Computed values

Within r2SCAN meta-GGA, the (010) Al5Ir6Mn surface (Cmmm, #65) (top layer Ir2Al2, then MnIr2Al) is found to have a local moment on the manganese atoms nearest the surface of 3.54 μ_B.

Within r2SCAN meta-GGA, the (100) CoGa4 surface (Im-3m, #229) (top layer half a plane of Co, then 4 Ga) is found to have a local moment on the cobalt atoms nearest the surface of 1.12 μ_B.